Computed values

Calculations on cleavage of the Si(OH)-Si back bond (the Si-Si bond) by aqueous HF2⁻ and NH4⁺ at a corner of a ten-atom Si cluster capped with H, representing a Si(111) face (1 M pre-complexed etchant, +3 explicit H2O, associative route) with ωB97M-V/SMD//B3LYP-D4 (remark: this method missed its lab check) yield an electronic energy of the reactant complex relative to the isolated reactants of -39.5 kJ mol⁻¹, a TS1 electronic energy relative to the free reactants (Si-F bond forms) of -8.9 kJ mol⁻¹, an electronic energy ΔE of the first intermediate (an adduct) with the separated reactants as zero of -19.7 kJ mol⁻¹, an E_el(INT2, bond cleaved, new group on the center) − E_el(separated reactants) of -1.9 kJ mol⁻¹, an electronic energy of the third transition state (2 hydrogen transfers) with respect to the isolated reactants of 27.4 kJ mol⁻¹ and an electronic energy of the post-reaction complex with respect to the separated reactants of -114.0 kJ mol⁻¹.

Calculations on the aqueous cleavage of the In-As bond of In(OH)2(H2O)-AsH2 (a cluster model of InAs) by OH⁻ (4 further explicit waters, etchant at 1 mol/L, hydrolysis) with ωB97M-V/SMD//B3LYP-D4 (remark: this method missed its lab check; includes the metal's uptake of water; the metal may hold too few waters) yield an electronic energy of the reactant complex relative to the isolated reactants of -117.3 kJ mol⁻¹, an electronic energy of the first transition state relative to the separated reactants (In-As breaks) of -14.2 kJ/mol, an electronic energy of the intermediate relative to the separated reactants (with the bond broken and no new group other than water on the metal) of -24.5 kJ/mol, an electronic energy ΔE of the second TS (transfer of H) measured from the separated reactants of 0.9 kJ mol⁻¹ and an electronic energy of the post-reaction complex with respect to the separated reactants of -60.7 kJ mol⁻¹.

With ωB97M-V/SMD//B3LYP-D4, we obtain for the aqueous oxidation of the Si-H bond of Si-H on the dimer of a nine-atom cage cut from Si(100) and capped with H (a cluster model of silicon) by H2O2 with HCl (3 further explicit waters, etchant at 1 mol/L, its parts already together, one-step oxidation) (remark: this method missed its lab check) an electronic energy of the reactant complex relative to the isolated reactants of -30.3 kJ mol⁻¹ and an electronic energy of the post-reaction complex with respect to the separated reactants of -452.2 kJ mol⁻¹.

Calculations on the Si–O bond-breaking reaction of SiF3-OZr(OH)3 (a molecular model of zirconium silicate) with HF and H3O⁺ acting together in water (1 M pre-complexed etchant, +3 explicit H2O, associative route) with ωB97M-V/SMD//B3LYP-D4 (remark: this method missed its lab check; includes the metal's uptake of water; the metal may hold too few waters; forms with a further bridge, which can be much lower, were left out) yield an electronic energy of the reactant complex relative to the isolated reactants of -149.2 kJ mol⁻¹, a relative electronic energy of TS1 (Si–F formation and H transfer, separated reactants set to zero) of -139.4 kJ mol⁻¹, an electronic energy ΔE of the first intermediate (an adduct) with the separated reactants as zero of -175.6 kJ mol⁻¹, an electronic energy ΔE of the second TS (transfer of H) measured from the separated reactants of -133.4 kJ mol⁻¹, an electronic energy of the adduct intermediate IM2 with respect to the separated reactants of -155.2 kJ mol⁻¹ and a ΔE_el(TS3, Si–O formation) vs. separated reactants of -142.1 kJ mol⁻¹.

With ωB97M-V/SMD//B3LYP-D4, we obtain for the Ge wet-etch step modeled by Ge-Ge cleavage of the Ge(GeH3)(OH)2-GeH3 cluster with HF in water (no extra explicit H2O, [etchant] = 1 M, direct route, no adduct) (remark: this method missed its lab check) an electronic energy of the reactant complex relative to the isolated reactants of -39.2 kJ mol⁻¹, an electronic energy of the transition state relative to the separated reactants (Ge-F forms, Ge-Ge breaks and H transfer) of 149.2 kJ/mol and an electronic energy of the post-reaction complex with respect to the separated reactants of -62.0 kJ mol⁻¹.

With ωB97M-V/SMD//B3LYP-D4, we obtain for Si-N cleavage by F⁻(aq) + NH4⁺(aq) in Si(NH2)(OH)2-NHSiH3 (SiN cluster model) (1 M pre-complexed etchant, +3 explicit H2O, associative route) (remark: this method missed its lab check) an electronic energy of the reactant complex relative to the isolated reactants of -51.0 kJ mol⁻¹, a TS1 electronic energy relative to the free reactants (Si-F bond forms) of -31.4 kJ mol⁻¹, an electronic energy ΔE of the first intermediate (an adduct) with the separated reactants as zero of -52.1 kJ mol⁻¹, an electronic energy ΔE of the second TS (transfer of H) measured from the separated reactants of -26.3 kJ mol⁻¹, an electronic energy of the adduct intermediate IM2 with respect to the separated reactants of -55.8 kJ mol⁻¹ and a ΔE_el(TS3, Si–N cleavage + H transfer) vs. separated reactants of -33.8 kJ mol⁻¹.

With ωB97M-V/SMD//B3LYP-D4, we obtain for the aqueous cleavage of the Sn-O bond of SnF3-OSi(OH)3 (a cluster model of a silicate of Sn) by F⁻ (3 further explicit waters, etchant at 1 mol/L, a path on which the metal first binds the new group) (remark: this method missed its lab check; includes the metal's uptake of water; the metal may hold too few waters; forms with a further bridge, which can be much lower, were left out) an electronic energy of the reactant complex relative to the isolated reactants of -234.7 kJ mol⁻¹, an electronic energy ΔE of transition state 1 (2 hydrogen transfers and Sn–F bond formation) referenced to the free reactants of -171.7 kJ mol⁻¹, an electronic energy of the first intermediate (bond intact, new non-water ligand on the metal) relative to the separated reactants of -255.8 kJ mol⁻¹, an electronic energy ΔE of the second TS (transfer of H) measured from the separated reactants of -218.9 kJ mol⁻¹, an electronic energy of the second intermediate (bond intact, new non-water ligand on the metal) relative to separated reactants of -228.6 kJ mol⁻¹ and an electronic energy of the post-reaction complex with respect to the separated reactants of -238.3 kJ mol⁻¹.

With ωB97M-V/SMD//B3LYP-D4, we obtain for the aqueous-phase reaction of HF plus H3O⁺ with the tin silicate model cluster SnF3–OSi(OH)3 that breaks the Sn–O bond (with 3 extra waters treated explicitly, 1 mol L⁻¹ preassembled etchant, metal first coordinates the incoming group) (remark: this method missed its lab check; includes the metal's uptake of water; the metal may hold too few waters; forms with a further bridge, which can be much lower, were left out) an electronic energy of the reactant complex relative to the isolated reactants of -171.4 kJ mol⁻¹, a relative electronic energy of TS1 (Sn–F formation and H transfer, separated reactants set to zero) of -132.6 kJ mol⁻¹, an electronic energy of the first intermediate (bond intact, new non-water ligand on the metal) relative to the separated reactants of -188.2 kJ mol⁻¹, an electronic energy ΔE of the second TS (transfer of H) measured from the separated reactants of -179.7 kJ mol⁻¹, an electronic energy of the second intermediate (bond intact, new non-water ligand on the metal) relative to separated reactants of -185.0 kJ mol⁻¹ and a relative electronic energy of TS3 (Sn-O scission, separated reactants set to zero) of -152.0 kJ mol⁻¹.